According to HSE06, a K self-interstitial in KNd(SO₄)₂·H₂O (space group P2₁/c, No. 14) (remark: further charges may be stable; 4f levels left out) has an ε(+/0) − Ev of 6.65 eV and an Ec − ε(+/0) of 0.88 eV.

According to r2SCAN, a Co₂LiGe(100) slab (space group Fm-3m, No. 225) (LiGe termination above 2 Co and, on the other side, 2 Co termination above LiGe) has a mean E_surf of 1.62 J/m^2 and an average of the principal surface stresses (mean of both faces, tension positive) of 2.7 N/m.

At the r²SCAN+rVV10 with HSE06 band edges level, Ti vacancy in Ba4TiSb4 (space group P42/nmc) (in the growth that favours it most) (remark: further charges may be stable) shows a defect formation energy ΔHD,q (q = +2, EF = EV) of 1.05 eV, a defect formation energy ΔHD,q (q = +1, EF = EV) of 1.41 eV, a defect formation energy ΔHD,q (q = 0, EF = EV) of 1.47 eV, a defect formation energy ΔHD,q (q = -1, EF = EV) of 2.23 eV, a defect formation energy ΔHD,q (q = -2, EF = EV) of 2.79 eV and a defect formation energy ΔHD,q (q = -3, EF = EV) of 3.73 eV.

At the PBE0 level, Mg on Hf's site next to interstitial H in HfO2 (space group Pca21) (remark: the host may rearrange around Mg_Hf–H_i(+1); the host may rearrange around Mg_Hf(0)) shows a pair binding energy (energy cost of separating the pair) for Mg_Hf[0] + Hᵢ[+] ⇌ (Mg_Hf-Hᵢ)[+] of 0.68 eV.

According to r2SCAN, a Ti₈GaN₄(310) slab (space group I4/m, No. 87) (Ti termination above Ti) has a surface formation energy of 2.07 J/m^2.

At the r²SCAN+U level, a disordered solid solution of Bi₀.₂₅Sc₀.₇₅FeO₃ (space group R3c, No. 161) shows a formation enthalpy of -2.45 eV/atom.

At the HSE06 level, a W-on-Hf substitution complexed with a missing Zr atom in ordered Hf₀.₅Zr₀.₅O₂ (space group Pc, No. 7) (an ordered alloy) (remark: some electrons of W_Hf–v_Zr(-8) may be the host's own; W_Hf–v_Zr(-8) may not be converged; the host may rearrange around W_Hf–v_Zr(-8); some electrons of W_Hf(-6) may be the host's own; W_Hf(-6) may not be converged; the host may rearrange around W_Hf(-6); v_Zr can rearrange into a lower defect; a level of W_Hf–v_Zr may be missing) shows a pair binding energy (energy cost of separating the pair) for Fermi level at the conduction band minimum of -1.48 eV.

At the HSE06 level, a disordered solid solution of Cd₀.₁₂₅Zn₀.₈₇₅GeAs₂ (space group I-42d, No. 122) shows an energy gap to the conduction band edge at the zone-boundary point k = (0.5, 0.5, 0) of 1.31 eV.

At the r²SCAN with HSE06 band edges level, a Ge antisite on the Cu site in Cu₂SrGeSe₄ (space group Ama2, No. 40) (in the growth that favours it most) (remark: further charges may be stable) shows a defect formation energy ΔHD,q (q = +3, EF = EV) of 0.77 eV, a defect formation energy ΔHD,q (q = +1, EF = EV) of 0.49 eV and a defect formation energy ΔHD,q (q = 0, EF = EV) of 2.13 eV.

According to r2SCAN, Sr on Zr's site next to a vacancy of O in monoclinic ZrO2 (space group P21/c) has an ε(0/-) − Ev of 3.50 eV and an ε(-/2-) − Ev of 4.10 eV.

At the HSE06 level, a SnAu₃P₇(010) slab (space group P2₁/m, No. 11) (AuSnP termination above Au, from the bulk band edges) shows an E_vac − E_VBM of 4.49 eV.

At the r²SCAN with HSE06 band edges level, a missing As atom in wurtzite GaAs (space group P6₃mc, No. 186) (in the growth that favours it most) (remark: further charges may be stable) shows an energy of defect formation with the Fermi level at the gap centre of 2.71 eV.